- gas-phase ligand exchange Nb((CH3)3CN)(N(CH3)2)3 + BCl3 → Nb((CH3)3CN)(N(CH3)2)2Cl + BCl2N(CH3)2: ωB97X-D3(BJ) transition-state entropy at 298 K and 1 bar (relative to the separated reactants, singlet path, step 2 of 2) -205.4 J/(mol K), zero-point contribution to the transition-state enthalpy (relative to the separated reactants, singlet path, step 2 of 2) 12.2 kJ/mol
- ligand redistribution MoOF4(g) + BCl3(g) → MoOClF3(g) + BCl2F(g): ωB97X-D3(BJ) transition-state entropy at 298 K and 1 bar (relative to the separated reactants, singlet path, step 2 of 2) -160.8 J/(mol K), zero-point contribution to the transition-state enthalpy (relative to the separated reactants, singlet path, step 2 of 2) 2.3 kJ/mol
- gas-phase oxidative addition RhCp + H2S → RhHCp(SH): ωB97X-D3(BJ) transition-state entropy at 298 K and 1 bar (relative to the separated reactants, triplet path) -133.7 J/(mol K), zero-point contribution to the transition-state enthalpy (relative to the separated reactants, triplet path) 1.1 kJ/mol
- ligand redistribution TaBr5(g) + BCl3(g) → TaBr4Cl(g) + BBrCl2(g): ωB97X-D3(BJ) transition-state entropy at 298 K and 1 bar (relative to the separated reactants, singlet path, step 2 of 2) -169.4 J/(mol K), zero-point contribution to the transition-state enthalpy (relative to the separated reactants, singlet path, step 2 of 2) 0.4 kJ/mol
- gas-phase ligand exchange Cu(acac)2 + SiCl4 → Cu(acac)Cl + SiCl3OC(CH3)(CHC(CH3)(O)), acac: acetylacetonate: ωB97X-D3(BJ) transition-state entropy at 298 K and 1 bar (relative to the separated reactants, doublet path, step 2 of 2) -177.6 J/(mol K), zero-point contribution to the transition-state enthalpy (relative to the separated reactants, doublet path, step 2 of 2) 2.6 kJ/mol